First-principles data

formula & symmetry & case & functional & remark & result \\
\hline
Ag2CdGeTe4 & I-42m & Sn substituting for Ge, 1 in 4 & DFT-r2SCAN & - & calculated occupied-unoccupied gap 0.090 eV \\
velikite (SnHgCu$_2$S$_4$) & - & - & r2SCAN+D3(BJ)-ATM & - & calculated occupied-unoccupied gap 0.000 eV \\
CdSnAsSb & I212121 & - & vdW-DF-cx & - & calculated occupied-unoccupied gap 0.000 eV \\
CuZn2P2O8 & P-1 & Hg substituting for Zn, 1 in 4 & DD-r2SCANH & - & calculated occupied-unoccupied gap 5.288 eV; total spin magnetic moment of the cell 2 Bohr magnetons; largest atomic spin magnetic moment 0.816 Bohr magnetons \\
CrMo$_2$W & F-43m, No. 216 & Cu on the Cr site (Cu$_{Cr}$), 1 in every 8 substituted & SCAN+rVV10 & doubtful: the moment doesn't fit the electron count, so bands are partly filled on this k-mesh & calculated occupied-unoccupied gap 0.000 eV \\
orthorhombic SiS$_2$ & Ibam, No. 72 & Ir on the Si site (Ir$_{Si}$), 1 in every 16 substituted & HSEsol & - & calculated occupied-unoccupied gap 1.401 eV; total spin magnetic moment of the cell 1 Bohr magnetons; largest atomic spin magnetic moment 0.494 Bohr magnetons \\
Zn2BiVO6 & P-1 & Ti substituting for Bi, 1 in 4 & vdW-DF-cx & - & calculated occupied-unoccupied gap 0.203 eV \\
beta-GaS & P6$_3$/mmc, No. 194 & C on the Ga site (C$_{Ga}$), 25% C doping & SCAN & - & calculated occupied-unoccupied gap 0.000 eV \\
BiSrNO$_5$ & P1, No. 1 & neutral O vacancy (V$_{O}$) (site 5 of 6), 32-atom supercell & DFT-PBEsol & - & calculated occupied-unoccupied gap 0.769 eV \\
In7As5Sb2 & Cm & S substituting for As (site 1 of 5), 1 in 15 & DFT-HSE06 & - & calculated occupied-unoccupied gap 0.000 eV \\
2H-AlAgO$_2$ & - & Nb on the Al site (Nb$_{Al}$), 1 in every 8 substituted & DFT-HSE06 & - & calculated occupied-unoccupied gap 1.249 eV \\
Ti2Fe3As2 & R3m & Y substituting for Ti (13-fold site), 25% Y & vdW-DF2 & doubtful: the moment doesn't fit the electron count, so bands are partly filled on this k-mesh & calculated occupied-unoccupied gap 0.000 eV \\